First-principles data

When P6/mmm YCu5(10-10) on C2/c YNbO4(010) is calculated with r2SCAN+rVV10, the shortest interfacial contact distance is 2.15 angstrom and the interface dipole (ID) is -0.391 eV. When Ti₈VReOs₂B₁₂ (Pmmm) is calculated with PBEsol, the volume is 9.8 Å^3/atom.